We ran SevenNet-0 (machine-learned potential) on Ta3VGa4 (space group Cm) (remark: doubtful: the cell and its end members may not have kept one structure) and found that its energy of mixing from TaGa and VGa in the Cmcm structure is 11.12 meV/atom.